Computed values

| formula | symmetry | case | functional | static permittivity |
|---|---|---|---|---|
| Cs2AgRhF6 | Fm-3m | cell parameters taken from Cs2KRhF6 | DFT (r2SCAN) | 8.6 |
| B2NP | I-42d | - | DFT (PBEsol) | 9.1 |
| MgZn2PBr3 | Pm | - | DFT (PBEsol) | 8.1 |
| Sc2ZnGeN4 | I-4 | +2.4% isotropic strain within the (110) plane | DFT (r2SCAN) | 12.1 |